Compound & Symmetry & Method & Magnetic moment [μ_B/atom] \\
\hline
LaGaTe2 & P21/m & hybrid DFT (HSE06) & 0.00 \\